First-principles data

Crystal	Space group	Case	Theory	Remark	Surface energy γ [J/m^2]
Cd5S3SeTe	R3m	(11-20) facet, 6.4 Å thick	PBE+D3(BJ)	doubtful: it includes the strain energy of another functional's geometry	0.49
W3Re	Immm	(010) surface, 4.4 Å film	LDA	doubtful: it includes the strain energy of another functional's geometry	3.27
BaFe2S3	Cmcm	(110) facet, 13.5 Å thick	r2SCAN	doubtful: it includes the strain energy of another functional's geometry	0.42
STe2Zr3	R32	(10-10) facet, 5.5 Å thick	PBE	-	0.87